{"formula": "Hf2ZrTiO8", "sg": "Pm", "case": "+1.6% uniaxial strain along [010]", "xc": "DFT (PBEsol)", "cell parameter a [Å]": 5.320, "lattice parameter b [Å]": 3.447, "lattice constant c [Å]": 7.509, "density [g/cc]": 7.766, "average nearest-neighbour interatomic distance [Å]": 2.017, "minimum first-shell distance around Ti [Å]": 1.930}
{"formula": "K4MnAuO5", "sg": "Cmcm", "xc": "DFT (r2SCAN)", "maximum site-projected spin moment [μB]": 3.600}
{"formula": "Mg10AlBi", "sg": "C2", "xc": "vdW-DF-C09", "mean atomic volume [A^3/atom]": 23}
{"formula": "YAl3N4", "sg": "P3m1", "xc": "GLLB-SC", "computed minimum vertical band gap [eV]": 4.606}